DFT results

HSE06 on r2SCAN geometries gives an In atom (bonded to 5 O; 3.87 Å from the defect) at two interstitial H from a split H2 (charge 0; as one H on metal and a hydroxyl; the metals nearest to either H are Zn at 1.6 Å, Zn at 1.7 Å, In at 2.6 Å, Zn at 2.6 Å and In at 2.6 Å) in amorphous In-Zn oxide (In:Zn = 2:1) (remark: such values missed their lab check, which had only other elements; a learned potential made the glass) a ¹¹⁵In NMR quadrupolar coupling parameter C_Q of -217 MHz. HSE06 on r2SCAN geometries gives an In atom (bonded to 6 O; 3.52 Å from the defect) at an O vacancy holding one H (charge +1; as H on metal; the missing O was bonded to 3 In and 1 Ga; nearest metals In at 2.0 Å, In at 2.1 Å, Ga at 2.4 Å, In at 2.6 Å and In at 3.8 Å) in amorphous indium gallium oxide with an atomic In:Ga ratio of 1:1 (remark: such values missed their lab check, which had only other elements; a learned potential made the glass) a ¹¹⁵In NMR quadrupolar coupling parameter C_Q of -83 MHz. LAK on r2SCAN geometries predicts that an In atom (bonded to 5 O; 3.85 Å from the defect) at an O vacancy holding one H (charge -1; as H on metal; the missing O was bonded to 3 In and 1 Zn; nearest metals In at 1.6 Å, In at 2.0 Å, Zn at 2.3 Å, In at 2.7 Å and In at 3.6 Å) in amorphous indium zinc oxide with an atomic In:Zn ratio of 1:3 (remark: such values missed their lab check, which had only other elements; a learned potential made the glass; it may ionize in a larger cell; metals trap two of the electrons, and in HSE06 such forms are almost never as stable as charge +1) has a ¹¹⁵In NMR quadrupolar coupling parameter C_Q of 221 MHz. r2SCAN meta-GGA predicts that an In atom (bonded to 5 O; 3.68 Å from the defect) at interstitial H (charge +1; as a hydroxyl; nearest metals Zn at 2.4 Å, In at 2.6 Å, In at 2.7 Å, In at 2.8 Å and Zn at 2.8 Å) in amorphous indium zinc oxide with an atomic In:Zn ratio of 5:1 (remark: such values missed their lab check, which had only other elements; a learned potential made the glass) has a ¹¹⁵In NMR quadrupolar coupling parameter C_Q of 214 MHz and an asymmetry parameter of the nuclear quadrupole interaction of 0.87. LAK on r2SCAN geometries predicts that an In atom (bonded to 5 O and 1 H; to 6 O without the defect; 1.97 Å from the defect) at an O vacancy with one H 3.7 Å away (charge -1; as H on metal; the missing O was bonded to 4 In; the metals nearest to the vacant site are Ga at 1.7 Å, In at 1.7 Å, In at 1.8 Å, In at 3.2 Å and Zn at 3.6 Å) in In-Ga-Zn oxide (amorphous, 4:1:1 metal atomic ratio) (remark: such values missed their lab check, which had only other elements; a learned potential made the glass; it may ionize in a larger cell; metals trap two of the electrons, and in HSE06 such forms are almost never as stable as charge +1) has a ¹¹⁵In NMR quadrupolar coupling parameter C_Q of -185 MHz. r2SCAN meta-GGA gives an In atom (bonded to 6 O; 3.72 Å from the defect) at an O vacancy holding two H (charge +2; as one H on metal and a hydroxyl; the missing O was bonded to 2 Ga and 1 Zn; nearest metals Ga at 1.8 Å, Zn at 1.9 Å, Ga at 2.8 Å, Ga at 3.2 Å and In at 3.5 Å) in amorphous In-Ga-Zn oxide (In:Ga:Zn = 10:1:1) (remark: such values missed their lab check, which had only other elements; a learned potential made the glass) a ¹¹⁵In NMR quadrupolar coupling parameter C_Q of 182 MHz and an asymmetry parameter of the nuclear quadrupole interaction of 0.45. HSE06 on r2SCAN geometries predicts that an In atom (bonded to 6 O at 2.07 to 2.42 Å) in amorphous In-Ga-Zn oxide (In:Ga:Zn = 2:1:3) (defect-free, quenched sample 7) (remark: such values missed their lab check, which had only other elements; a learned potential made the glass; the sign means little, as η is near 1) has a ¹¹⁵In NMR quadrupolar coupling parameter C_Q of 223 MHz. HSE06 on r2SCAN geometries gives an In atom (bonded to 6 O; 2.71 Å from the defect) at interstitial H (charge -1; as a hydroxyl; nearest metals Zn at 2.5 Å, In at 2.6 Å, In at 2.7 Å, In at 2.7 Å and In at 2.7 Å) in a-InGaZnO4 obtained at a quenching rate of 3 K ps⁻¹ (remark: such values missed their lab check, which had only other elements; a learned potential made the glass; metals trap two of the electrons, and in HSE06 such forms are almost never as stable as charge +1; includes a lasting rearrangement of the glass) a ¹¹⁵In NMR quadrupolar coupling parameter C_Q of -247 MHz. HSE06 on r2SCAN geometries gives an In atom (bonded to 5 O at 2.04 to 2.19 Å) in amorphous indium gallium oxide with an atomic In:Ga ratio of 3:1 (melt-quench model no. 5, without defects) (remark: such values missed their lab check, which had only other elements; a learned potential made the glass; the sign means little, as η is near 1) a ¹¹⁵In NMR quadrupolar coupling parameter C_Q of 192 MHz. HSE06 on r2SCAN geometries gives an In atom (bonded to 5 O at 2.06 to 2.46 Å) in In-Ga-Zn oxide (amorphous, 3:2:1 metal atomic ratio) (melt-quench model no. 8, without defects) (remark: such values missed their lab check, which had only other elements; a learned potential made the glass) a ¹¹⁵In NMR quadrupolar coupling parameter C_Q of -313 MHz. HSE06 on r2SCAN geometries gives an In atom (bonded to 5 O at 2.09 to 2.20 Å) in amorphous In-Ga-Zn oxide (In:Ga:Zn = 3:1:1) (defect-free, quenched sample 6) (remark: such values missed their lab check, which had only other elements; a learned potential made the glass) a ¹¹⁵In NMR quadrupolar coupling parameter C_Q of 317 MHz. LAK on r2SCAN geometries gives an In atom (with a share of the trapped electrons; neighbours O at 2.06, 2.16 and 2.19 Å; nearest metal Ga at 2.66 Å; 1.88 Å from the defect) at an O vacancy holding one H (charge -1; as H on metal; the missing O was bonded to 1 In, 1 Ga and 1 Zn; nearest metals Ga at 1.5 Å, In at 1.9 Å, Zn at 2.4 Å, Ga at 3.4 Å and Ga at 3.6 Å) in In-Ga-Zn oxide (amorphous, 2:1:1 metal atomic ratio) (remark: such values missed their lab check, which had only other elements; a learned potential made the glass; it may ionize in a larger cell; metals trap two of the electrons, and in HSE06 such forms are almost never as stable as charge +1) a ¹¹⁵In NMR quadrupolar coupling parameter C_Q of -276 MHz and an asymmetry parameter of the nuclear quadrupole interaction of 0.34. LAK on r2SCAN geometries predicts that an In atom (bonded to 6 O; 3.95 Å from the defect) at an O vacancy holding one H (charge +1; as H on metal; the missing O was bonded to 2 In and 2 Zn; nearest metals In at 1.9 Å, Zn at 2.0 Å, Zn at 2.4 Å, In at 2.6 Å and Ga at 3.5 Å) in In-Ga-Zn oxide (amorphous, 5:1:3 metal atomic ratio) (remark: such values missed their lab check, which had only other elements; a learned potential made the glass) has a ¹¹⁵In NMR quadrupolar coupling parameter C_Q of 190 MHz. r2SCAN meta-GGA gives an In atom (bonded to 6 O at 2.05 to 2.26 Å) in In-Ga-Zn oxide (amorphous, 1:1:2 metal atomic ratio) (melt-quench model no. 7, without defects) (remark: such values missed their lab check, which had only other elements; a learned potential made the glass) a ¹¹⁵In NMR quadrupolar coupling parameter C_Q of 190 MHz and an asymmetry parameter of the nuclear quadrupole interaction of 0.56. LAK on r2SCAN geometries predicts that an In atom (bonded to 5 O; 3.62 Å from the defect) at an O vacancy with one H 4.3 Å away (charge +1; as H on metal; the missing O was bonded to 1 In and 2 Ga; the metals nearest to the vacant site are Ga at 1.9 Å, In at 2.0 Å, Ga at 2.3 Å, In at 2.9 Å and Ga at 3.5 Å) in amorphous indium gallium oxide with an atomic In:Ga ratio of 1:2 (remark: such values missed their lab check, which had only other elements; a learned potential made the glass; the sign means little, as η is near 1) has a ¹¹⁵In NMR quadrupolar coupling parameter C_Q of 113 MHz. r2SCAN meta-GGA gives an In atom (with a share of the trapped electrons; neighbours O at 2.13, 2.19 and 2.40 Å; nearest metal In at 3.12 Å; 4.07 Å from the defect) at an O vacancy holding one H (charge -1; as H on metal; the missing O was bonded to 4 In; nearest metals In at 2.0 Å, In at 2.2 Å, In at 2.4 Å, In at 2.6 Å and Ga at 3.4 Å) in amorphous indium gallium oxide with an atomic In:Ga ratio of 2:1 (remark: such values missed their lab check, which had only other elements; a learned potential made the glass; it may ionize in a larger cell; metals trap two of the electrons, and in HSE06 such forms are almost never as stable as charge +1; includes a lasting rearrangement of the glass) a ¹¹⁵In NMR quadrupolar coupling parameter C_Q of 260 MHz and an asymmetry parameter of the nuclear quadrupole interaction of 0.69. LAK on r2SCAN geometries gives an In atom (bonded to 6 O; 2.48 Å from the defect) at interstitial H (charge -1; as a hydroxyl; nearest metals In at 2.5 Å, In at 2.6 Å, In at 2.7 Å, In at 2.8 Å and In at 2.9 Å) in amorphous In2O3 (remark: such values missed their lab check, which had only other elements; a learned potential made the glass; it may ionize in a larger cell; metals trap two of the electrons, and in HSE06 such forms are almost never as stable as charge +1; includes a lasting rearrangement of the glass) a ¹¹⁵In NMR quadrupolar coupling parameter C_Q of 129 MHz. HSE06 on r2SCAN geometries gives an In atom (bonded to 6 O at 2.11 to 2.35 Å) in amorphous indium gallium oxide with an atomic In:Ga ratio of 1:5 (melt-quench model no. 4, without defects) (remark: such values missed their lab check, which had only other elements; a learned potential made the glass) a ¹¹⁵In NMR quadrupolar coupling parameter C_Q of 185 MHz. r2SCAN meta-GGA gives an In atom (bonded to 5 O at 2.03 to 2.21 Å) in In-Ga-Zn oxide (amorphous, 2:1:2 metal atomic ratio) (melt-quench model no. 5, without defects) (remark: such values missed their lab check, which had only other elements; a learned potential made the glass) a ¹¹⁵In NMR quadrupolar coupling parameter C_Q of 226 MHz and an asymmetry parameter of the nuclear quadrupole interaction of 0.85. LAK on r2SCAN geometries gives an In atom (bonded to 6 O; 3.99 Å from the defect) at an O vacancy (charge 0; the missing O was bonded to 3 In and 1 Zn; nearest metals Zn at 1.6 Å, In at 2.1 Å, In at 2.3 Å, In at 2.8 Å and In at 2.9 Å) in amorphous In-Ga-Zn oxide (In:Ga:Zn = 5:1:6) (remark: such values missed their lab check, which had only other elements; a learned potential made the glass) a ¹¹⁵In NMR quadrupolar coupling parameter C_Q of 172 MHz. r2SCAN meta-GGA gives an In atom (bonded to 6 O at 2.10 to 2.35 Å) in amorphous In-Ga-Zn oxide (In:Ga:Zn = 1:2:1) (defect-free, quenched sample 5) (remark: such values missed their lab check, which had only other elements; a learned potential made the glass) a ¹¹⁵In NMR quadrupolar coupling parameter C_Q of -200 MHz and an asymmetry parameter of the nuclear quadrupole interaction of 0.64. LAK on r2SCAN geometries gives an In atom (bonded to 6 O; 3.56 Å from the defect) at an O vacancy holding two H (charge +2; as one H on metal and a hydroxyl; the missing O was bonded to 3 In and 1 Zn; nearest metals Zn at 1.8 Å, In at 2.2 Å, In at 2.3 Å, In at 2.8 Å and In at 3.0 Å) in amorphous indium zinc oxide with an atomic In:Zn ratio of 1:1 (remark: such values missed their lab check, which had only other elements; a learned potential made the glass) a ¹¹⁵In NMR quadrupolar coupling parameter C_Q of 233 MHz. HSE06 on r2SCAN geometries gives an In atom (bonded to 5 O; 2.40 Å from the defect) at an O vacancy (charge +2; the missing O was bonded to 2 In, 1 Ga and 1 Zn; nearest metals In at 2.0 Å, Zn at 2.0 Å, In at 2.4 Å, Ga at 2.6 Å and Ga at 3.6 Å) in In-Ga-Zn oxide (amorphous, 2:3:1 metal atomic ratio) (remark: such values missed their lab check, which had only other elements; a learned potential made the glass) a ¹¹⁵In NMR quadrupolar coupling parameter C_Q of 359 MHz. HSE06 on r2SCAN geometries predicts that an In atom (with a share of the trapped electrons; neighbours O at 2.08, 2.12, 2.18, 2.54 and 2.60 Å; nearest metal Ga at 3.01 Å; 1.94 Å from the defect) at an O vacancy (charge 0; the missing O was bonded to 1 In and 2 Ga; nearest metals Ga at 1.3 Å, In at 1.9 Å, Ga at 2.0 Å, Zn at 3.3 Å and Ga at 3.4 Å) in amorphous In-Ga-Zn oxide (In:Ga:Zn = 1:4:1) (remark: such values missed their lab check, which had only other elements; a learned potential made the glass) has a ¹¹⁵In NMR quadrupolar coupling parameter C_Q of -168 MHz and an asymmetry parameter of the nuclear quadrupole interaction of 0.80.